## Si-terminated C54-TiSi2(111) with subsurface interstitial S, axes a < b < c, 1.5 S atoms/nm², most stable site 2.15 to 4.3 Å deep
rev-vdW-DF2 results
remark: the clean surface is partly reconstructed; metastable, as a structure with a displaced host atom lies over 1 eV lower
S height above the topmost atoms of the clean surface: -4.61 Å
S–Ti nearest-neighbour distance: 2.14 Å
S–Si nearest-neighbour distance: 2.18 Å
net Bader charge of S: -1.58 e